Simulation summary

monoclinic Hf2TiN2 [C2/m] by r2SCAN -> shear modulus 133 GPa, Young's modulus 331 GPa
tetragonal ZrTi2Co [P4/mmm] by r2SCAN -> shear modulus 62 GPa, Young's modulus 158 GPa
tetragonal Co4Pd6Pt4Be [I4/mmm] by r2SCAN -> shear modulus 73 GPa, Young's modulus 195 GPa
tetragonal FeCoPt2 [I4/mmm] by r2SCAN -> shear modulus 95 GPa, Young's modulus 250 GPa
Y3SnH4 [P4/mmm] by r2SCAN -> shear modulus 33.9 GPa, Young's modulus 88.9 GPa
rhombohedral Li2Y2Ge2Mo9O24 [R3m] by r2SCAN+rVV10 -> shear modulus 47 GPa
orthorhombic YCrS3 [Pnma] by r2SCAN+rVV10 -> shear modulus 50 GPa, Young's modulus 127 GPa
monoclinic Ga3Te4I [C2] by r2SCAN+rVV10 -> shear modulus 16 GPa, Young's modulus 40 GPa
cubic La4RhH8 [Pm-3m] by r2SCAN -> shear modulus 32 GPa, Young's modulus 83 GPa
tetragonal CrTa8Nb7S8 [P4mm] by r2SCAN+rVV10 -> shear modulus 63 GPa, Young's modulus 158 GPa
orthorhombic MnMoN [Pmn21] by r2SCAN -> shear modulus 114 GPa, Young's modulus 287 GPa
orthorhombic YCoSn [Pnma] by r2SCAN -> shear modulus 51 GPa, Young's modulus 125 GPa
orthorhombic Li3Nb3Mo4B20 [Imm2] by r2SCAN -> shear modulus 236 GPa, Young's modulus 546 GPa
monoclinic Pa2W3Si4 [P21/c] by r2SCAN -> shear modulus 96 GPa, Young's modulus 247 GPa
trigonal Na2TeI6 [P-31c] by r2SCAN+rVV10 -> shear modulus 7 GPa, Young's modulus 17 GPa
Li4HgNiO3 [P4/mmm] by r2SCAN -> shear modulus 41 GPa, Young's modulus 108 GPa
cubic LaMgCu4 [F-43m] by r2SCAN -> shear modulus 34 GPa, Young's modulus 91 GPa
rhombohedral SrFe4V2O12 [R-3] by r2SCAN+U -> shear modulus 58 GPa, Young's modulus 152 GPa
Co3Rh4ZnAl4 [P4/mmm] by r2SCAN -> shear modulus 109 GPa, Young's modulus 276 GPa
hexagonal Pr3Lu3CrSbTe [P-62m] by r2SCAN -> shear modulus 35 GPa, Young's modulus 86 GPa
Y5FeNi [Cc] by r2SCAN -> shear modulus 19 GPa, Young's modulus 50 GPa
trigonal Th3SeS2 [P-3m1] by LDA -> shear modulus 39 GPa, Young's modulus 107 GPa
triclinic LiAl(SO3)2·10H2O [P1] by r2SCAN+rVV10 -> shear modulus 17 GPa, Young's modulus 43 GPa
Mg3Co2H12 [P-4m2] by r2SCAN -> shear modulus 44 GPa, Young's modulus 107 GPa
tetragonal AgHg2GaS4 [I-4] by r2SCAN -> shear modulus 18 GPa, Young's modulus 49 GPa
LaAl2 [Imma] by r2SCAN -> shear modulus 47 GPa, Young's modulus 113 GPa
rhombohedral In3SnGeBiAs2 [R3m] by r2SCAN -> shear modulus 24 GPa, Young's modulus 63 GPa
cubic Fe7Ga4Al4 [P-43m] by PBEsol -> shear modulus 88 GPa, Young's modulus 226 GPa
tetragonal Ba3RuNb4O14F [P4bm] by r2SCAN -> shear modulus 74 GPa, Young's modulus 188 GPa
rhombohedral Hf6CrMn3Ga2N2 [R-3m] by r2SCAN -> shear modulus 102 GPa, Young's modulus 247 GPa
tetragonal Ca4P2Te [I-42d] by r2SCAN+rVV10 -> shear modulus 30 GPa, Young's modulus 74 GPa
rhombohedral SrMnF6 [R-3] by r2SCAN+U -> shear modulus 10 GPa, Young's modulus 25 GPa